Computed values

crystal & space group & system & functional & ⁷⁵As NQCC [MHz] & integrated spin magnetization in the atom's Voronoi volume [electrons] \\
\hline
zinc-blende GaAs & F4̄3m, #216 & vanadium-on-gallium substitution, charge -1, spin 3/2, about C3v symmetry, nucleus: As with 3 Ga at 2.42 to 2.44 Å and 1 V at 2.51 Å, 2.51 Å from the atom with the most spin, mean of 3 alike & PBEsol on HSE06 geometries & -80.5 & -0.004 \\